First-principles data

r²SCAN predicts that InGa2BP4 in R3m has a calculated minimum direct energy gap of 0.348 eV. HSE06+D3 predicts that AuGaSe2 in Ibam has a calculated minimum direct energy gap of 1.566 eV and a hole effective mass (harmonic mean over directions) of 0.341 m_e. PBE0 gives CuBiO2 in Pma2 a calculated minimum direct energy gap of 2.846 eV. DFT-LDA gives AuAlBrI3 in P1 a calculated minimum direct energy gap of 2.265 eV. HSE predicts that hafnium silicate in Cmmm has a calculated minimum direct energy gap of 3.562 eV. r²SCANh gives SnBiSbTe4 in P21/m (at the lattice parameters of GeBiSbTe4) a calculated minimum direct energy gap of 0.762 eV. r²SCAN gives RbAuF6 in R-3m (remark: doubtful: two programs disagree under PBEsol) a calculated minimum direct energy gap of 2.633 eV. PBEsol+D3(BJ) predicts that KBa2O6Br in Fm-3m has a calculated minimum direct energy gap of 1.531 eV. TPSS gives lutetium niobate in P2/c a calculated minimum direct energy gap of 3.689 eV. rev-vdW-DF2 predicts that Hf3Br2Cl4 in P3m1 (-2.25% equibiaxial strain in (0001), other strain components zero) has a calculated minimum direct energy gap of 1.340 eV. GGA-PBEsol predicts that PbHfS3 in R-3 has a calculated minimum direct energy gap of 1.659 eV. HSE predicts that CsKZnPb in Ama2 (on the lattice of CsKCdPb) has a calculated minimum direct energy gap of 0.569 eV.